First-principles data

formula  space group  system  method  result
Na5InF8  C2/m, no. 12  -  DFT-HSE06  theoretical lowest direct bandgap 6.707 eV
BaSiOSe2  P2_12_12_1, no. 19  -  r2SCANh  theoretical lowest direct bandgap 4.099 eV
C6N6O3  P2_1, no. 4  -  HISS  theoretical lowest direct bandgap 4.327 eV
ScHfNO2  I212121  -  DFT-HSE06  theoretical lowest direct bandgap 4.040 eV; harmonic mean of the directional hole effective masses 0.885 m₀
MgZn7O8  P3m1, no. 156  -  DFT-PBEsol  theoretical lowest direct bandgap 0.971 eV
Cu4ZnCdSi2S4Se4  P1, no. 1  -  N12-SX  theoretical lowest direct bandgap 2.026 eV
CdMg7S6Se2  P3m1, no. 156  -  DFT-HSE06  theoretical lowest direct bandgap 3.432 eV; harmonic mean of the directional hole effective masses 0.680 m₀
antiperovskite Ca3SnO  Pm-3m  +1.5% biaxial strain in the (110) plane  DFT-HSE06  theoretical lowest direct bandgap 0.426 eV; elastic strain energy 3.998 meV/atom; mean in-plane normal stress in the tension-positive convention 2.031 GPa
Cd2GaBiO6  R3, no. 146  -  DFT-HSE06  theoretical lowest direct bandgap 1.478 eV; harmonic mean of the directional hole effective masses 2.228 m₀
NaZrPO5  C2/c, no. 15  under biaxial strain of +2.4% in the (001) plane  DFT-PBEsol  theoretical lowest direct bandgap 4.074 eV
C18H10Cl2  P-1, no. 2  at 6 GPa  DD-PBE0  theoretical lowest direct bandgap 1.857 eV
C16H12O2Se9  P-1, no. 2  -  DD-PBE0  theoretical lowest direct bandgap 2.511 eV